crystal; system; theory; remark; result
Zn impurity at the Σ9 (114)[1-10] symmetric tilt grain boundary in face-centered cubic Ir; solute swapped for an Ir atom 1.7 Å from the plane of the boundary, one per 1.25 nm² of boundary area; r²SCAN; this method missed its lab check; segregation energy from substitutional solution in bulk iridium (negative when the solute is bound) -0.12 eV
Ge at the Ir(111)/α-quartz SiO2(0001) coincidence interface with O-terminated SiO2; A = 0.83 nm² per solute, coincidence lattice of 13:4 surface meshes, azimuthal rotation 13.9°, SiO2 strained by -0.4% and -0.4%; GGA-PBEsol; "not checked against measurements; an idealized interface, with no sites tried inside the SiO2; the partner has distorted; may depend strongly on the coverage"; segregation energy at the most stable site, relative to a substitutional site in bulk Ir (negative = favorable segregation) -1.76 eV
Ti at the coincidence interface of Ir(111) with Ti(0001); substituting on the most open Ir site, one solute atom per 1.02 nm², matched at 16:13 surface cells, rotated by 13.9°, Ti strained by 2.7% and 2.7%; r²SCAN; "not checked against measurements; an idealized interface, with no sites tried inside the Ti; the interface's composition is only metastable"; segregation energy from substitutional solution in bulk iridium (negative when the solute is bound) 1.66 eV
Ag at the Ir(111)/β-Si3N4(0001) coincidence interface; A = 1.60 nm² per solute, coincidence lattice of 25:3 surface meshes, azimuthal rotation 30°, Si3N4 strained by 3.2% and 3.2%; RPBE; "not checked against measurements; an idealized interface, with no sites tried inside the Si3N4"; segregation energy at the most stable site, relative to a substitutional site in bulk Ir (negative = favorable segregation) -1.34 eV
Mg at the coincidence interface of Ir(111) with bcc Ta(110); substituting on the most compressed Ir site, one solute atom per 0.77 nm², matched at 6:5 surface cells, rotated by 19.5°, Ta strained by 0.8% and -1.3%; r²SCAN; "not checked against measurements; an idealized interface, with no sites tried inside the Ta"; segregation energy from substitutional solution in bulk iridium (negative when the solute is bound) -0.09 eV